Computed values

## pristine Ir(111), C atom (in C2H5Ga; bonded to 2 H, C and Ga) of reacted GaEt3 (split into C2H5Ga (on Ir) and 2 × C2H5 (on Ir)), θ = 0.98 nm⁻²
r²SCAN on r²SCAN+rVV10 geometries results
remark: other products may be lower
Bader charge of C (ground state): -0.36 e
Bader charge of C (with the core hole, counting its charge): -1.16 e
adsorbate's gain of Bader electrons with the core hole (which overstates the charge transfer): 0.80

## the aqueous cleavage of the Si-N bond of SiH(OH)2-NHSiH3 (a cluster model of silicon nitride) by HO2⁻ (keeping its O-O bond), 3 further explicit waters, etchant at 1 mol/L, associative path
DLPNO-CCSD(T)/CBS//B3LYP-D4 plus ωB97M-V/SMD solvation results
remark: this method missed its lab check
Gibbs energy of the product complex relative to the separated reactants (25 °C): -26.1 kJ/mol

## wurtzite AlN (space group P63mc), Be on Al's site next to Li on Al's site, in its lowest form at each charge
HSE06 results
remark: the spin is unsure; not checked against measurements
transition level above the valence band top at a hydrostatic volume change of -1.5% (0/-1): 0.916 eV
transition level above the valence band top at a hydrostatic volume change of +1.5% (0/-1): 0.932 eV
transition level above the valence band top at -2% biaxial strain in the (001) plane (0/-1): 1.168 eV
transition level above the valence band top at +2% biaxial strain in the (001) plane (0/-1): 0.704 eV
transition level above the valence band top at -1% strain under uniaxial stress along [100] in the most favourable orientation (0/-1): 0.970 eV
transition level above the valence band top at +1% strain under uniaxial stress along [100] in the most favourable orientation (0/-1): 0.877 eV

## gaseous Cu(nacnac)(PF3), name: (N,N'-dimethyl-2,4-pentanediiminato)(trifluorophosphine)copper
binary-encounter-Bethe (BEB) theory on Hartree-Fock orbitals with an ωB97M-V threshold results
remark: not checked against measurements
electron-impact ionization rate coefficient (Maxwellian electrons, kT = 2 eV): 1.2e-15 m³/s
electron-impact ionization rate coefficient (Maxwellian electrons, kT = 3 eV): 6.3e-15 m³/s
electron-impact ionization rate coefficient (Maxwellian electrons, kT = 5 eV): 3.3e-14 m³/s
electron-impact ionization rate coefficient (Maxwellian electrons, kT = 10 eV): 1.7e-13 m³/s

## initially bare 4H-SiC(11-20), after adsorbing 29.8 H per nm², removal of one surface atom as SiH3(g), 1.07 nm² cell
rev-vdW-DF2//r²SCAN+rVV10 results
remark: not checked against measurements; a rebuilt layer, which a real surface needn't reach; an upper bound
removal energy (at the easiest site found, with any ligands taken from the surface): 3.87 eV

## amorphous InGaZnO4 of low density (5.53 g/cm³), O atom (neighbours Ga at 1.82 Å (which has 4 O), Zn at 1.89 Å (4 O), Zn at 1.90 Å (5 O)), defect-free, quenched sample 6, 1 eV broadening, energy scale calibrated to ZnO's measured peak
r²SCAN with a full core hole results
remark: not checked against measurements; a learned potential made the glass
peak cross-section of the O K-edge absorption (1st of 3 peaks): 1.11 Mb
peak cross-section of the O K-edge absorption (2nd of 3 peaks): 1.05 Mb
peak cross-section of the O K-edge absorption (3rd of 3 peaks): 0.43 Mb

## CH3O/Rh(211) with 1.7 EtCp nm⁻² preadsorbed, slab area 1.78 × 10⁻¹⁴ cm² per cell
rev-vdW-DF2 results
remark: this method missed its lab check on clean surfaces
formation energy (against CH4(g), H2O(g) and H2(g)): 0.41 eV

## a free-standing (-111) film of 6 cation layers cut from monoclinic (P21/c) Hf0.5Zr0.5O2, Hf and Zr in alternate planes, bare, doped with 1 Ca for Hf and 1 O vacancy per 44 Å² cell, dopants in the outermost cation layer
r²SCAN on r²SCAN+rVV10 geometries results
remark: the same calculation in r2SCAN+rVV10 missed its lab check
segregation energy from the film's middle (negative if favorable): -2.089 eV per Ca

## substitutional antimony on an nickel site in a-Ni50Zr50, mean across local environments, one per site
PBEsol on r²SCAN geometries results
remark: the same calculation in r2SCAN missed its lab check; a learned potential made the glass; only 1 site gave a value; sites were chosen for an easy hop of the host's atom
activation energy of the vacancy hop relative to Ni's own (barrier difference less binding): 0.20 eV

## F⁻-induced Si–C bond scission in Si(OH)3–CH3 (low-k SiCOH cluster model) in aqueous solution, 6 added explicit waters, c(etchant) = 1 mol/L, along the associative path
ωB97M-V/C-PCM//B3LYP-D4 results
remark: this method missed its lab check; the change with temperature is unreliable
log10 of the Eyring rate per bond in s⁻¹ (80 °C, 1 mol/L of etchant): -10.8

## HfO2(001) (monoclinic, hydroxylated, bridging OH at 7.6 nm⁻²), Cl atom (in Cl2HHfO; bonded to Hf; one of 2 alike) of the adsorbed product of the step O-HfCl3* + H2O → O-HfCl2(OH)* + HCl (earlier: HfCl4 binds at O-H and loses Cl as HCl), θ = 0.95 nm⁻²
HSE06 ΔSCF on r²SCAN+rVV10 geometries results
remark: not checked against measurements; the product may have lower forms
core-level Cl 2p3/2 binding-energy shift (relative to Cl bonded to Hf in gaseous HfCl4): -2.72 eV

## a regular Si-O bond near the interface of amorphous Al2O3 on amorphous SiO2, 0.4 Å into the amorphous Al2O3 from interface 1, total charge 0, reaction: Si-O + HF → Si-F + H-O
r²SCAN + harmonic transition-state theory results
remark: one path at one site in one model; an end point may not be fully relaxed; only H's modes are counted, with one too many at the saddle; no tunnelling; not checked against measurements
kinetic isotope effect on the forward rate, hydrogen over deuterium (at 125 °C): 0.8
kinetic isotope effect on the forward rate, hydrogen over deuterium (at 400 °C): 0.9
kinetic isotope effect on the reverse rate, hydrogen over deuterium (at 125 °C): 1.0
kinetic isotope effect on the reverse rate, hydrogen over deuterium (at 400 °C): 1.0

## gaseous SF3Cl, name: chlorotrifluorosulfur
G0W0@ωB97X-D3(BJ)//ωB97X-D3(BJ) results
binding energy of occupied level 7 (counted from the highest, with levels of like energy grouped): 16.3 eV
binding energy of occupied level 8 (counted from the highest, with levels of like energy grouped): 17.6 eV
binding energy of occupied level 9 (counted from the highest, with levels of like energy grouped): 19.0 eV
binding energy of occupied level 10 (counted from the highest, with levels of like energy grouped): 19.8 eV
binding energy of occupied level 11 (counted from the highest, with levels of like energy grouped): 19.9 eV

## clean (110) face of SnO2 in the rutile structure, Si atom (in C3H9Si; bonded to 3 C, and to O of the surface) of reacted SiMe3Cl (split into C3H9Si (on O) and Cl (on Sn)), θ = 0.78 nm⁻²
r²SCAN+rVV10 results
remark: other products may be lower
shortest bond length Si-C: 1.85 Å
longest bond length Si-C: 1.88 Å
bond length Si-O (to the surface): 1.71 Å
height above the adsorbate-free surface's top heavy atom: 1.7 Å

## β-Si3N4 (space group P6_3/m, no. 176), Hg at the Si position, charge 0, spin 1, about Cs symmetry, nucleus: Si with 4 N at 1.71 to 1.74 Å, 4.19 Å from the atom with the most spin, mean of 2 alike
PBEsol on HSE06 geometries results
net spin on the atom (in its Voronoi cell): 0.003 electrons

## B2 Hf1 (space group P6/mmm, no. 191), Ir dissolved, rich limits from the elemental reference phases or the onset of spontaneous vacancy formation, neglecting secondary compound phases
optB86b-vdW on r²SCAN geometries results
remark: the same calculation in r2SCAN missed its lab check; may not be converged with the cell's size; this route is in doubt
equilibrium activation energy of diffusion by Hf vacancies, from its most stable site (Hf-rich): 11.33 eV
equilibrium activation energy of diffusion by Hf vacancies, from its most stable site (B-rich): 6.02 eV

## reaction Ni(PF3)* → Ni* + PF3* on Ni-terminated δ-Ni2Si(100) (axes b < a < c) precovered with 1.9 PF3 per nm², slab area 1.05 × 10⁻¹⁴ cm² per cell
r²SCAN+rVV10//rev-vdW-DF2 results
remark: this method puts whole depositions too far uphill
reaction energy (each species adsorbed separately): -0.01 eV

## hydroxylated wurtzite ZnO(0001), with 5.6 bridging OH per nm², C atom (bonded to 3 H and C; one of 2 alike) of intact adsorbed ZnEt2, coverage 0.92 per nm²
r²SCAN+rVV10 results
remark: the slab has an unscreened polarization field; at best metastable, as a reacted form is lower; a bond of the surface opens
shortest bond length C-H: 1.09 Å
longest bond length C-H: 1.10 Å
bond length C-C: 1.54 Å
height above the adsorbate-free surface's top heavy atom: 2.5 Å

## pristine Co(0001), Cl atom (in Cl4Ta; bonded to Ta, and to 2 Co of the surface; one of 2 alike) of the adsorbed product of the step TaCl5 → TaCl4* + Cl*, θ = 1.19 nm⁻²
RPBE ΔSCF on r²SCAN+rVV10 geometries results
remark: not checked against measurements; the product may have lower forms
core-level Cl 2p3/2 binding-energy shift (relative to Cl bonded to Ta in gaseous TaCl5, a mean over 5 such atoms, after adding the adsorbate-free surface's work function): -2.07 eV

## α-cristobalite SiO2(101) slab with 4.9 single Si–OH groups per square nanometer of surface, reaction O-Si(OMe)3* + H2O → O-Si(OH)(OMe)2* + MeOH (co-reactant's ligand exchange; following O-H* + Si(OMe)4 → O-Si(OMe)3* + MeOH; the grafted Si is bonded to one O of the surface), simulation box cross-sectional area: 1.63 nm2
r²SCAN+rVV10 results
remark: this method missed its lab check on barriers; a higher saddle may lie on the way
activation barrier (from the adsorbed state): 1.14 eV
transition-state energy (relative to the separated reactants): 0.38 eV
reverse barrier (from the adsorbed products): 0.90 eV

## single Si vacancy in the near-interface region of Al2O3 on (001)-oriented Si, 8.6 Å into the Si from interface 2, the lower (001) face of Si against Al2O3, at a site bonded to 4 Si
HISS results
remark: one site in one model; a nearby site is lower; a lower state of another sort isn't counted; a broken-symmetry spin state; the same calculation in HSE06 missed its lab check
effective correlation energy U (charge +1): 0.40 eV

## Hf1 O4 Si1 (space group I4_1/amd, no. 141), vacancy–Cl complex (V_O–Cl_O), most stable configuration on the diffusion path
DD-r²SCAN results
remark: not checked against measurements
lowest principal value of the elastic dipole (positive if it expands the crystal) (charge +1, Fermi level at the valence band top): -2.8 eV
middle principal value of the elastic dipole (positive if it expands the crystal) (charge +1, Fermi level at the valence band top): 5.5 eV
highest principal value of the elastic dipole (positive if it expands the crystal) (charge +1, Fermi level at the valence band top): 24.1 eV

## ferroelectric o-phase (Pca21) Hf0.5Zr0.5O2 (001) layer between two grounded Ta-terminated TaN (111) contacts, 8-cation-layer single-domain film, chemically ordered alloy, rock-salt TaN electrodes strained to match it, abrupt interfaces, polarization relative to cubic fluorite, F-enriched top interface (1/2 atom added per outermost cation), polarized toward the bottom electrode
spin-polarized r²SCAN+rVV10 on geometries relaxed without spin results
remark: not checked against measurements; an electrode reconstructed; an electrode reconstructed in the reference capacitor; includes any change in the interface's reconstruction
energy change from the stoichiometric interface (relative to F2 at 0 K, uncorrected): -4.29 eV per F added

## loss of one F atom from adsorbed SiHF2 to the Si/Ti-terminated Ti5Si3(0001) surface, leaving SiHF* and F*
rev-vdW-DF2 results
remark: not checked against measurements; the program warned about an electronic state
reaction energy (each species adsorbed separately): -0.84 eV